Simulation summary

transition-state theory on ωB97M-V//r²SCAN+rVV10 predicts that Mo(C6H6)2 adsorbed on amorphous SiO2 with 4.1 OH/nm² (surface cell area 1.45 nm²) (remark: not checked against measurements; a structure isn't fully relaxed; one patch of a glass that a learned potential made; the slab has a lower form) has a Arrhenius activation energy of molecular desorption (250 °C) of 1.00 eV, a log10 of the rate constant of molecular desorption in s⁻¹ (150 °C) of 4.8, a log10 of the rate constant of molecular desorption in s⁻¹ (250 °C) of 7.1, a log10 of the rate constant of molecular desorption in s⁻¹ (350 °C) of 8.6 and a log10 of the rate constant of molecular desorption in s⁻¹ (450 °C) of 9.7.